Computed values

| formula | space group | functional | average distance from the In site to its 2 nearest neighbors [Å] |
|---|---|---|---|
| Cs4InCuAs2 | C2/m | r²SCAN | 2.700 |